DFT results

At the DFT-r2SCAN level, the barium thorium plutonium nitride Ba3Th2PuN6 (space group C2/m, #12) shows a magnetization of 0.20 T.
According to DFT-r2SCAN, the cesium magnesium hydride Cs4Mg3H10 (space group Cmce, #64) has a C11 of 43.8 GPa, a C12 of 10.5 GPa, a C13 of 7.4 GPa, a C22 of 39.2 GPa, a C23 of 11.4 GPa and a C33 of 43.9 GPa.